Relaxed structures from a DFT study of atomic Cl adsorbed on Al/Ni-terminated NiAl(110) precovered with 22.4 Ni per nm²

They can include metastable forms and reference structures, such as a clean host or a free molecule. Learned potentials proposed many of the starting structures, and made any amorphous part.

A slab (Al32ClNi53, net moment 3.7 μB), relaxed in rev-vdW-DF2 with the first 32 atoms held:
86
Lattice="9.9787 0 0 -3.3262 9.408 0 0 0 25" pbc="T T F"
Ni 0 0 6
Al 2.495 0 6
Ni 4.989 0 6
Al 7.484 0 6
Al -0.832 2.352 6
Ni 1.663 2.352 6
Al 4.158 2.352 6
Ni 6.652 2.352 6
Ni -1.663 4.704 6
Al 0.832 4.704 6
Ni 3.326 4.704 6
Al 5.821 4.704 6
Al -2.495 7.056 6
Ni 0 7.056 6
Al 2.495 7.056 6
Ni 4.989 7.056 6
Al 0.832 1.176 8.037
Ni 3.326 1.176 8.037
Al 5.821 1.176 8.037
Ni 8.316 1.176 8.037
Ni 0 3.528 8.037
Al 2.495 3.528 8.037
Ni 4.989 3.528 8.037
Al 7.484 3.528 8.037
Al -0.832 5.88 8.037
Ni 1.663 5.88 8.037
Al 4.158 5.88 8.037
Ni 6.653 5.88 8.037
Ni -1.663 8.232 8.037
Al 0.832 8.232 8.037
Ni 3.326 8.232 8.037
Al 5.821 8.232 8.037
Al 4.16 2.392 10.004
Ni 6.653 2.352 9.997
Al 5.784 4.689 10.004
Al -2.463 7.068 10.01
Ni -3.319 9.403 10.003
Al -0.832 9.374 10.01
Al 7.495 0.016 10.059
Al 9.136 2.336 10.059
Ni 1.686 2.412 10.084
Ni -1.625 4.742 10.078
Al 0.841 4.736 10.118
Al 2.468 7.037 10.119
Ni 4.94 7.015 10.084
Ni 1.64 9.359 10.078
Ni 0.004 7.053 10.245
Ni 3.302 4.721 10.257
Ni 3.339 1.18 11.829
Ni 6.654 5.867 11.829
Al 0.848 1.172 11.969
Al 5.807 1.188 11.974
Ni -0.03 3.499 11.994
Ni 4.994 3.525 12.003
Al 7.468 3.537 11.974
Ni -1.663 8.232 12.022
Al 5.83 8.218 11.969
Ni 3.344 8.27 11.994
Ni 8.314 1.177 12.235
Ni 1.625 5.907 12.174
Al 2.503 3.471 12.452
Al 4.214 5.892 12.452
Al -0.911 5.873 12.556
Al 0.811 8.308 12.553
Ni 2.308 0.718 13.916
Ni 6.48 2.475 13.888
Ni 6.745 6.993 13.915
Ni -3.142 9.278 13.861
Ni 4.362 1.608 13.96
Ni 6.591 4.76 13.96
Ni 6.24 0.221 14.091
Ni 0.407 2.104 14.097
Ni 8.524 3.453 14.09
Ni 0.629 4.348 14.123
Ni 2.762 7.366 14.123
Ni 4.804 8.324 14.097
Ni 2.708 5.142 14.297
Ni 4.557 3.834 14.355
Ni 0.693 6.566 14.387
Ni -1.215 7.915 14.366
Ni 8.317 1.175 14.699
Ni 2.473 2.876 14.803
Ni 4.766 6.119 14.804
Ni 0.895 8.888 14.95
Ni -1.43 5.601 14.957
Cl -0.316 7.255 16.364

A slab (Al32ClNi53, net moment 7.2 μB), relaxed in rev-vdW-DF2 with the first 32 atoms held:
86
Lattice="9.9787 0 0 -3.3262 9.408 0 0 0 25" pbc="T T F"
Ni 0 0 6
Al 2.495 0 6
Ni 4.989 0 6
Al 7.484 0 6
Al -0.832 2.352 6
Ni 1.663 2.352 6
Al 4.158 2.352 6
Ni 6.652 2.352 6
Ni -1.663 4.704 6
Al 0.832 4.704 6
Ni 3.326 4.704 6
Al 5.821 4.704 6
Al -2.495 7.056 6
Ni 0 7.056 6
Al 2.495 7.056 6
Ni 4.989 7.056 6
Al 0.832 1.176 8.037
Ni 3.326 1.176 8.037
Al 5.821 1.176 8.037
Ni 8.316 1.176 8.037
Ni 0 3.528 8.037
Al 2.495 3.528 8.037
Ni 4.989 3.528 8.037
Al 7.484 3.528 8.037
Al -0.832 5.88 8.037
Ni 1.663 5.88 8.037
Al 4.158 5.88 8.037
Ni 6.653 5.88 8.037
Ni -1.663 8.232 8.037
Al 0.832 8.232 8.037
Ni 3.326 8.232 8.037
Al 5.821 8.232 8.037
Ni -0.001 0.015 10.018
Al 4.17 2.363 10.018
Ni 6.67 2.356 10.018
Al 5.796 4.691 10.005
Al -2.487 7.069 10.015
Al -0.833 9.378 10.006
Al 7.494 0.013 10.061
Al -0.824 2.358 10.076
Ni 1.698 2.401 10.085
Al 0.845 4.721 10.073
Ni -1.626 4.75 10.081
Al 2.474 7.024 10.107
Ni 4.936 7.017 10.088
Ni 1.644 9.343 10.091
Ni 3.316 4.692 10.212
Ni -0.006 7.037 10.206
Ni 3.357 1.125 11.862
Ni 6.596 5.889 11.859
Al 0.854 1.195 11.997
Al 5.822 1.165 12.008
Ni 5.033 3.505 11.976
Al 7.507 3.549 11.995
Ni 0.054 3.572 12.019
Al 5.812 8.225 12.009
Ni -1.699 8.259 11.974
Ni 3.343 8.252 12.005
Ni 1.637 5.815 12.093
Ni 8.33 1.187 12.173
Al 4.148 5.842 12.416
Al 0.799 8.19 12.408
Al 2.55 3.371 12.487
Al -0.996 5.87 12.451
Ni 6.548 2.502 13.884
Ni -3.157 9.35 13.886
Ni 2.322 0.687 13.982
Ni 4.4 1.564 14.004
Ni 6.539 4.784 13.97
Ni 6.666 7.018 14.011
Ni 6.254 0.198 14.133
Ni 0.55 2.309 14.101
Ni 8.664 3.712 14.07
Ni 2.62 7.239 14.066
Ni 4.753 8.311 14.138
Ni 4.472 3.813 14.269
Ni 2.43 4.931 14.293
Ni 0.491 6.246 14.256
Ni -1.217 7.814 14.252
Ni 8.389 1.289 14.612
Ni 4.594 6.067 14.736
Ni 0.859 8.696 14.718
Ni 2.566 2.755 15.121
Ni -1.65 5.727 15.284
Ni 0.567 4.209 15.543
Cl -0.831 4.809 17.111

A slab (Al32ClNi53, net moment 7.1 μB), relaxed in rev-vdW-DF2 with the first 32 atoms held:
86
Lattice="9.9787 0 0 -3.3262 9.408 0 0 0 25" pbc="T T F"
Ni 0 0 6
Al 2.495 0 6
Ni 4.989 0 6
Al 7.484 0 6
Al -0.832 2.352 6
Ni 1.663 2.352 6
Al 4.158 2.352 6
Ni 6.652 2.352 6
Ni -1.663 4.704 6
Al 0.832 4.704 6
Ni 3.326 4.704 6
Al 5.821 4.704 6
Al -2.495 7.056 6
Ni 0 7.056 6
Al 2.495 7.056 6
Ni 4.989 7.056 6
Al 0.832 1.176 8.037
Ni 3.326 1.176 8.037
Al 5.821 1.176 8.037
Ni 8.316 1.176 8.037
Ni 0 3.528 8.037
Al 2.495 3.528 8.037
Ni 4.989 3.528 8.037
Al 7.484 3.528 8.037
Al -0.832 5.88 8.037
Ni 1.663 5.88 8.037
Al 4.158 5.88 8.037
Ni 6.653 5.88 8.037
Ni -1.663 8.232 8.037
Al 0.832 8.232 8.037
Ni 3.326 8.232 8.037
Al 5.821 8.232 8.037
Ni -0.001 0.018 10.017
Al 4.168 2.364 10.014
Ni 6.667 2.357 10.018
Al 5.792 4.692 10.006
Al -2.488 7.072 10.017
Al -0.834 9.38 10.005
Al 7.493 0.015 10.061
Al -0.829 2.361 10.075
Ni 1.695 2.403 10.079
Al 0.842 4.723 10.072
Ni -1.629 4.753 10.084
Al 2.472 7.026 10.107
Ni 4.934 7.016 10.092
Ni 1.644 9.345 10.089
Ni 3.31 4.693 10.207
Ni -0.008 7.042 10.213
Ni 3.354 1.13 11.857
Ni 6.595 5.893 11.861
Al 0.845 1.203 11.991
Al 5.819 1.166 12.008
Ni 5.024 3.503 11.975
Ni 0.022 3.592 12.015
Al 7.492 3.556 11.995
Al 5.811 8.231 12.008
Ni -1.7 8.265 11.977
Ni 3.34 8.256 12.004
Ni 1.611 5.835 12.093
Ni 8.322 1.197 12.173
Al 4.131 5.838 12.408
Al 0.799 8.213 12.418
Al 2.538 3.371 12.455
Al -0.997 5.879 12.489
Ni 6.541 2.494 13.886
Ni -3.149 9.362 13.883
Ni 2.331 0.706 13.967
Ni 4.395 1.571 14.008
Ni 6.527 4.772 13.981
Ni 6.663 7.024 14
Ni 6.253 0.198 14.137
Ni 0.611 2.351 14.064
Ni 8.646 3.64 14.097
Ni 2.628 7.239 14.066
Ni 4.756 8.317 14.132
Ni 4.449 3.812 14.253
Ni 2.403 4.905 14.255
Ni 0.516 6.293 14.293
Ni -1.221 7.843 14.272
Ni 8.397 1.284 14.614
Ni 4.59 6.064 14.716
Ni 0.864 8.711 14.736
Ni -1.581 5.69 15.116
Ni 2.622 2.708 15.28
Ni 0.456 4.289 15.532
Cl 1.516 3.22 17.114

A slab (Al32ClNi53, net moment 7.9 μB), relaxed in rev-vdW-DF2 with the first 32 atoms held:
86
Lattice="9.9787 0 0 -3.3262 9.408 0 0 0 25" pbc="T T F"
Ni 0 0 6
Al 2.495 0 6
Ni 4.989 0 6
Al 7.484 0 6
Al -0.832 2.352 6
Ni 1.663 2.352 6
Al 4.158 2.352 6
Ni 6.652 2.352 6
Ni -1.663 4.704 6
Al 0.832 4.704 6
Ni 3.326 4.704 6
Al 5.821 4.704 6
Al -2.495 7.056 6
Ni 0 7.056 6
Al 2.495 7.056 6
Ni 4.989 7.056 6
Al 0.832 1.176 8.037
Ni 3.326 1.176 8.037
Al 5.821 1.176 8.037
Ni 8.316 1.176 8.037
Ni 0 3.528 8.037
Al 2.495 3.528 8.037
Ni 4.989 3.528 8.037
Al 7.484 3.528 8.037
Al -0.832 5.88 8.037
Ni 1.663 5.88 8.037
Al 4.158 5.88 8.037
Ni 6.653 5.88 8.037
Ni -1.663 8.232 8.037
Al 0.832 8.232 8.037
Ni 3.326 8.232 8.037
Al 5.821 8.232 8.037
Ni 9.972 0.005 10.013
Ni 6.659 2.347 10.013
Al 4.16 2.375 10.016
Al 5.8 4.694 10.016
Al -2.473 7.066 10.016
Al -0.833 9.385 10.016
Al 7.484 0 10.066
Al -0.832 2.352 10.066
Ni 1.69 2.401 10.083
Ni -1.626 4.746 10.083
Al 0.844 4.721 10.073
Al 2.483 7.039 10.073
Ni 4.952 7.014 10.083
Ni 1.636 9.359 10.083
Ni 3.324 4.705 10.204
Ni 0.002 7.054 10.204
Ni 3.326 1.177 11.867
Ni 6.652 5.88 11.867
Al 0.854 1.171 11.994
Al 5.798 1.181 11.995
Ni 4.993 3.525 11.991
Al 7.472 3.548 11.994
Ni 0.019 3.556 12.01
Ni 1.662 5.881 12.028
Ni -1.668 8.235 11.991
Ni 3.306 8.204 12.01
Al 5.833 8.213 11.994
Ni 8.315 1.176 12.131
Al 2.501 3.504 12.503
Al -0.858 5.879 12.504
Al 4.183 5.882 12.503
Al 0.824 8.257 12.504
Ni 6.482 2.473 13.898
Ni -3.157 9.288 13.898
Ni 2.307 0.681 13.992
Ni 4.344 1.672 13.992
Ni 6.524 4.755 13.992
Ni 6.78 7.006 13.992
Ni 6.191 0.13 14.064
Ni 0.46 2.222 14.063
Ni 8.593 3.527 14.064
Ni 0.84 4.717 14.103
Ni 2.485 7.043 14.103
Ni 4.711 8.233 14.063
Ni 4.339 3.988 14.258
Ni -1.013 7.773 14.258
Ni 8.315 1.176 14.565
Ni 2.447 2.904 14.886
Ni -1.405 5.628 14.886
Ni 4.73 6.133 14.886
Ni 0.878 8.857 14.887
Ni 2.696 5.15 15.639
Ni 0.63 6.611 15.639
Cl 1.659 5.875 17.404

A slab (Al32ClNi53, net moment 3.6 μB), relaxed in rev-vdW-DF2 with the first 32 atoms held:
86
Lattice="9.9787 0 0 -3.3262 9.408 0 0 0 25" pbc="T T F"
Ni 0 0 6
Al 2.495 0 6
Ni 4.989 0 6
Al 7.484 0 6
Al -0.832 2.352 6
Ni 1.663 2.352 6
Al 4.158 2.352 6
Ni 6.652 2.352 6
Ni -1.663 4.704 6
Al 0.832 4.704 6
Ni 3.326 4.704 6
Al 5.821 4.704 6
Al -2.495 7.056 6
Ni 0 7.056 6
Al 2.495 7.056 6
Ni 4.989 7.056 6
Al 0.832 1.176 8.037
Ni 3.326 1.176 8.037
Al 5.821 1.176 8.037
Ni 8.316 1.176 8.037
Ni 0 3.528 8.037
Al 2.495 3.528 8.037
Ni 4.989 3.528 8.037
Al 7.484 3.528 8.037
Al -0.832 5.88 8.037
Ni 1.663 5.88 8.037
Al 4.158 5.88 8.037
Ni 6.653 5.88 8.037
Ni -1.663 8.232 8.037
Al 0.832 8.232 8.037
Ni 3.326 8.232 8.037
Al 5.821 8.232 8.037
Al 4.159 2.391 10.004
Ni 6.653 2.352 9.995
Al 5.783 4.69 10.003
Al -2.462 7.07 10.011
Ni -3.318 9.404 10.003
Al -0.833 9.372 10.012
Al 7.496 0.017 10.058
Al 9.137 2.336 10.059
Ni 1.686 2.41 10.083
Ni -1.625 4.742 10.075
Al 0.841 4.735 10.118
Al 2.468 7.035 10.121
Ni 4.94 7.016 10.084
Ni 1.64 9.358 10.079
Ni 0.003 7.051 10.249
Ni 3.302 4.72 10.259
Ni 3.339 1.178 11.829
Ni 6.655 5.869 11.826
Al 0.849 1.17 11.969
Al 5.808 1.188 11.973
Ni -0.027 3.5 11.993
Ni 4.995 3.526 12.003
Al 7.469 3.538 11.968
Ni -1.661 8.227 12.032
Al 5.832 8.219 11.969
Ni 3.348 8.272 11.993
Ni 8.316 1.179 12.236
Ni 1.62 5.902 12.179
Al 2.504 3.471 12.455
Al 4.214 5.893 12.452
Al 0.811 8.294 12.531
Al -0.916 5.87 12.575
Ni 2.312 0.718 13.919
Ni 6.483 2.48 13.886
Ni 6.748 6.995 13.912
Ni -3.139 9.28 13.865
Ni 4.364 1.62 13.953
Ni 6.593 4.763 13.954
Ni 6.252 0.23 14.089
Ni 0.411 2.106 14.096
Ni 8.527 3.455 14.08
Ni 0.632 4.349 14.124
Ni 2.757 7.373 14.12
Ni 4.806 8.326 14.098
Ni 2.708 5.149 14.302
Ni 4.558 3.842 14.354
Ni 0.69 6.567 14.405
Ni -1.215 7.918 14.39
Ni 8.322 1.18 14.702
Ni 2.475 2.879 14.804
Ni 4.768 6.123 14.803
Ni 0.899 8.89 14.897
Ni -1.44 5.587 14.98
Cl -0.406 7.131 16.383
